Ga$_{3}$AlAs$_{4}$ (No. 156), neutral As antisite on the Ga site (site 2 of 6), pure-element reservoirs, 48-atom supercell / DFT (PBEsol) / E$_{form}$: 1.98 eV
Sr$_{2}$CaPbS$_{4}$ (No. 10), neutral vacancy on the S sublattice (next to 1 Ca, 2 Pb and 3 Sr), pure-element reservoirs, 32-atom supercell / r2SCAN meta-GGA / E$_{form}$: 4.06 eV